Calculated properties

LDA gives a neutral Si interstitial in HfCoSi (P4/nmm) (24-atom cell) a density of states N(E) averaged over approximately E$_{F}$ ± 0.4 eV of 0.581 states/eV per atom.

GFN1-xTB (tight binding) gives a neutral vacant Si site (site 5 of 11) in Ge$_{4}$Si$_{11}$C (Cm) (32-atom cell) a density of states N(E) averaged over approximately E$_{F}$ ± 0.4 eV of 0.235 states/eV per atom.

r2SCAN gives a neutral C vacancy in V2CS2 (P-3m1) (35-atom cell) a density of states N(E) averaged over approximately E$_{F}$ ± 0.4 eV of 0.456 states/eV per atom.

PBEsol predicts that a neutral Nb antisite on the Al site in Nb$_{2}$V$_{3}$Al (R-3m) (24-atom cell) has a density of states N(E) averaged over approximately E$_{F}$ ± 0.4 eV of 1.028 states/eV per atom.